{"compound": "Zn6Te5Se", "space_group": "I222, no. 23", "method": "Stillinger-Weber (force field)", "remark": "doubtful: it relaxed to a cell whose proportions differ from the given one's by over 8%", "transverse speed of sound in a polycrystal [km/s]": 1.893, "elastic Debye temperature [K]": 214.3}
{"compound": "Pd2NiSiGe3", "space_group": "Cm, no. 8", "method": "MACE-MPA-0 (machine-learned potential)", "transverse speed of sound in a polycrystal [km/s]": 1.993, "elastic Debye temperature [K]": 264.4}
{"compound": "Sr2Sc2O5", "space_group": "C2/m, no. 12", "method": "GGA-PBEsol", "transverse speed of sound in a polycrystal [km/s]": 3.173, "elastic Debye temperature [K]": 431.8}
{"compound": "CdHg5S2Se2Te2", "space_group": "C2, no. 5", "method": "Stillinger-Weber (force field)", "transverse speed of sound in a polycrystal [km/s]": 1.561, "elastic Debye temperature [K]": 170.3}
{"compound": "Mn3Fe2Ge3", "space_group": "Fmmm, no. 69", "method": "GGA-PBEsol", "transverse speed of sound in a polycrystal [km/s]": 3.536, "elastic Debye temperature [K]": 521.7}
{"compound": "TiNiCo6", "space_group": "Fm-3m, no. 225", "method": "EAM (force field)", "transverse speed of sound in a polycrystal [km/s]": 2.728, "elastic Debye temperature [K]": 399.3}
{"compound": "ordered Hf1.5Ti0.5V3Mo2", "space_group": "Cm, no. 8", "method": "PET-MAD-S 1.6 (machine-learned potential)", "transverse speed of sound in a polycrystal [km/s]": 1.834, "elastic Debye temperature [K]": 245.5}
{"compound": "ordered MgTe0.5S0.5", "space_group": "Cmmm, no. 65", "method": "HSE", "remark": "doubtful: two programs disagree under PBEsol", "transverse speed of sound in a polycrystal [km/s]": 2.059, "elastic Debye temperature [K]": 225.1}
{"compound": "ordered Hf0.5Zr0.5Si2", "space_group": "P-1, no. 2", "method": "r²SCAN", "transverse speed of sound in a polycrystal [km/s]": 3.932, "elastic Debye temperature [K]": 507.9}
{"compound": "Mo2Pd10Cu3Ag", "space_group": "Amm2", "method": "EAM (force field)", "transverse speed of sound in a polycrystal [km/s]": 1.819, "elastic Debye temperature [K]": 249.1}
{"compound": "Ca3MgO12", "space_group": "C2", "method": "MACE-MPA-0+D3(BJ) (machine-learned potential)", "transverse speed of sound in a polycrystal [km/s]": 3.478, "elastic Debye temperature [K]": 512.6}
{"compound": "ordered CdSe0.125S0.375Te0.5", "space_group": "Pm, no. 6", "method": "MACE-MPA-0 (machine-learned potential)", "transverse speed of sound in a polycrystal [km/s]": 1.602, "elastic Debye temperature [K]": 169.0}
{"compound": "La2FePdO6", "space_group": "R-3, no. 148", "method": "GGA-PBEsol", "remark": "not the ground state", "transverse speed of sound in a polycrystal [km/s]": 1.611, "elastic Debye temperature [K]": 238.1}
{"compound": "Au5Cu3Ni", "space_group": "Fmm2, no. 42", "method": "EAM (force field)", "transverse speed of sound in a polycrystal [km/s]": 1.490, "elastic Debye temperature [K]": 204.5}
{"compound": "FePd3Pt", "space_group": "Cm, no. 8", "method": "EAM (force field)", "transverse speed of sound in a polycrystal [km/s]": 2.168, "elastic Debye temperature [K]": 302.1}
{"compound": "Mg5ZnGeO8", "space_group": "Immm, no. 71", "method": "GGA-PBEsol", "transverse speed of sound in a polycrystal [km/s]": 4.747, "elastic Debye temperature [K]": 727.9}
{"compound": "ordered Hf1.5Ti0.5CrIr", "space_group": "I4mm, no. 107", "method": "MACE-MPA-0 (machine-learned potential)", "transverse speed of sound in a polycrystal [km/s]": 2.123, "elastic Debye temperature [K]": 278.6}
{"compound": "Ba4Ca5Se3Te6", "space_group": "C2, no. 5", "method": "PET-MAD-S 1.6 (machine-learned potential)", "transverse speed of sound in a polycrystal [km/s]": 2.179, "elastic Debye temperature [K]": 220.3}
{"compound": "ordered Hf2.5Ti0.5Si2", "space_group": "P4/m, no. 83", "method": "PET-MAD-S 1.6 (machine-learned potential)", "transverse speed of sound in a polycrystal [km/s]": 3.077, "elastic Debye temperature [K]": 389.6}
{"compound": "Ir5Co", "space_group": "P-62m", "method": "GGA-PBEsol", "remark": "not the ground state", "transverse speed of sound in a polycrystal [km/s]": 2.628, "elastic Debye temperature [K]": 367.5}
{"compound": "AlAsO4", "space_group": "Cmmm, no. 65", "method": "GGA-PBEsol", "transverse speed of sound in a polycrystal [km/s]": 5.351, "elastic Debye temperature [K]": 847.1}
{"compound": "NaTiAlTaO6", "space_group": "R3, no. 146", "method": "GGA-PBEsol", "transverse speed of sound in a polycrystal [km/s]": 3.602, "elastic Debye temperature [K]": 528.7}
{"compound": "ordered TaNbSe1.5S1.5", "space_group": "Pm, no. 6", "method": "PET-OMat-S (machine-learned potential)", "transverse speed of sound in a polycrystal [km/s]": 2.296, "elastic Debye temperature [K]": 282.4}
{"compound": "CsRbPdH2", "space_group": "Cmcm", "method": "r²SCAN", "transverse speed of sound in a polycrystal [km/s]": 1.226, "elastic Debye temperature [K]": 138.9}